{"compound": "α-germanium telluride", "system": "interstitial carbon (C(i)), dopant-favourable growth limit, μ_C − μ_C(elemental) = 0 eV", "method": "r²SCAN+rVV10 with HSE06 band edges", "remark": "a lower state may be missing; the defect may not keep this charge in a larger cell; not checked against measurements", "ΔE_f(q = -3) with the Fermi energy at the VBM [eV]": 4.82, "ΔE_f(q = -4) with the Fermi energy at the VBM [eV]": 5.71}
{"compound": "InAlP2", "space_group": "P-4m2", "system": "Ce on Al's site, in the growth that favours it most, with chemical potentials relative to the elements of -3.47 eV for Ce and -1.4 eV for Al", "method": "r²SCAN with HSE06 band edges", "remark": "not checked against measurements", "ΔE_f(q = +1) with the Fermi energy at the VBM [eV]": 1.79, "ΔE_f(q = 0) with the Fermi energy at the VBM [eV]": 2.15, "ΔE_f(q = -1) with the Fermi energy at the VBM [eV]": 4.54, "formation energy for E_F in the middle of the band gap [eV]": 2.15}
{"compound": "WO3 (tungsten trioxide)", "space_group": "No. 14", "system": "arsenic-on-oxygen substitution (As(O)), at the 4e position coordinated by 2 W atoms, mean bond length 1.91 Å, optimal growth conditions for incorporation, with As and O chemical potentials of 0 and -2.3 eV referenced to the pure elements", "method": "r²SCAN with HSE06 band edges", "remark": "not checked against measurements", "ΔE_f(q = +6) with the Fermi energy at the VBM [eV]": -12.27}
{"compound": "Zn4SeS3", "space_group": "No. 215", "system": "silicon-on-sulfur substitution (Si(S)), ordered alloy, at the chemical-potential limit that minimizes the defect formation energy, μ_Si = 0 eV and μ_S = -1.97 eV referenced to the elements", "method": "r²SCAN with HSE06 band edges", "remark": "an unsure finite-size correction; not checked against measurements", "ΔE_f(q = +4) with the Fermi energy at the VBM [eV]": 0.29}
{"compound": "InAl3P4", "space_group": "No. 215", "system": "interstitial iron (Fe(i)), ordered phase of the alloy, optimal growth conditions for incorporation, Fe chemical potential -0.14 eV relative to its elemental reference", "method": "r²SCAN with HSE06 band edges", "remark": "a lower state may be missing; an unsure finite-size correction; not checked against measurements", "ΔE_f(q = +3) with the Fermi energy at the VBM [eV]": 0.01}
{"compound": "sphalerite zinc selenide", "system": "interstitial potassium (K(i)), dopant-favourable growth limit, μ_K − μ_K(elemental) = -1.4 eV", "method": "r²SCAN with HSE06 band edges + a hydrogenic model with r²SCAN's band mass", "remark": "a lower state may be missing; not checked against measurements", "ΔE_f(q = 0) with the Fermi energy at the VBM [eV]": 3.83}
{"compound": "luzonite Ga3AlAs4", "system": "carbon-on-gallium substitution (C(Ga)), ordered alloy, at the chemical-potential limit that minimizes the defect formation energy, μ_C = 0 eV and μ_Ga = -0.9 eV referenced to the elements", "method": "r²SCAN with HSE06 band edges", "remark": "not checked against measurements", "ΔE_f(q = +1) with the Fermi energy at the VBM [eV]": 3.24, "ΔE_f(q = 0) with the Fermi energy at the VBM [eV]": 4.30, "ΔE_f(q = -1) with the Fermi energy at the VBM [eV]": 5.67, "formation energy for E_F in the middle of the band gap [eV]": 4.08}
{"compound": "normal spinel magnesium aluminate", "system": "interstitial lithium (Li(i)), dopant-favourable growth limit, μ_Li − μ_Li(elemental) = -0.65 eV", "method": "r²SCAN with HSE06 band edges + a hydrogenic model with r²SCAN's band mass", "remark": "a lower state may be missing; not checked against measurements", "ΔE_f(q = 0) with the Fermi energy at the VBM [eV]": 4.51}
{"compound": "rhombohedral barium titanate", "space_group": "No. 160", "system": "lanthanum-on-barium substitution (La(Ba)), dopant-favourable growth limit, (Δμ_La, Δμ_Ba) = (-2.68, -1.67) eV with respect to the elements", "method": "r²SCAN with HSE06 band edges", "remark": "not checked against measurements", "ΔE_f(q = +1) with the Fermi energy at the VBM [eV]": -3.44, "formation energy for E_F in the middle of the band gap [eV]": -1.46}
{"compound": "MgZnSe2", "space_group": "No. 115", "system": "iridium-on-magnesium substitution (Ir(Mg)), ordered alloy, at the chemical-potential limit that minimizes the defect formation energy, μ_Ir = 0 eV and μ_Mg = -2.33 eV referenced to the elements", "method": "r²SCAN+rVV10 with HSE06 band edges", "remark": "not checked against measurements", "ΔE_f(q = +2) with the Fermi energy at the VBM [eV]": 0.96, "ΔE_f(q = +1) with the Fermi energy at the VBM [eV]": 1.49, "ΔE_f(q = 0) with the Fermi energy at the VBM [eV]": 2.61, "ΔE_f(q = -1) with the Fermi energy at the VBM [eV]": 5.11, "ΔE_f(q = -2) with the Fermi energy at the VBM [eV]": 8.07, "formation energy for E_F in the middle of the band gap [eV]": 2.61}
{"compound": "ZrSiO4", "space_group": "I41/amd", "system": "interstitial Cl, in the growth that favours it most, with chemical potentials relative to the elements of -1.2 eV for Cl", "method": "r²SCAN with HSE06 band edges", "remark": "a lower state may be missing; the defect may not keep this charge in a larger cell; an unsure finite-size correction; not checked against measurements", "ΔE_f(q = +5) with the Fermi energy at the VBM [eV]": 1.07}
{"compound": "rhombohedral perovskite lanthanum aluminate", "system": "cerium-on-aluminum substitution (Ce(Al)), dopant-favourable growth limit, (Δμ_Ce, Δμ_Al) = (-2.09, -1.78) eV with respect to the elements", "method": "r²SCAN with HSE06 band edges", "remark": "not converged with the cell's size; the defect may not keep this charge in a larger cell; not checked against measurements", "ΔE_f(q = -1) with the Fermi energy at the VBM [eV]": 10.38}